Computed values

When gaseous ZrF3(NH3) (name: amminetrifluorozirconium) is calculated with ωB97M-V//ωB97X-D3(BJ) (remark: not checked against measurements), the adiabatic electron affinity is 0.51 eV.

When gaseous SiMeCl2 (name: dichloro(methyl)silicon) is calculated with B2GP-PLYP-D3(BJ)//ωB97X-D3(BJ), the adiabatic electron affinity is 2.12 eV.

When gaseous SiCl2(NH2)2 (name: diaminodichlorosilane) is calculated with r2SCAN-D4//ωB97X-D3(BJ) (remark: not checked against measurements; the ion is at best metastable), the adiabatic electron affinity is 0.03 eV and the anion vertical detachment energy is 2.11 eV.

We ran ωB97M-V//ωB97X-D3(BJ) on gaseous NiCl(SMe2) (name: chloro(dimethyl sulfide)nickel) (remark: not checked against measurements) and found that its adiabatic electron affinity is 0.43 eV.